DFT results

We ran MACE-MPA-0 (machine-learned potential) on UNi2Si2 (P4/nmm) (remark: not the ground state) and found that its E_f is -0.60 eV atom⁻¹.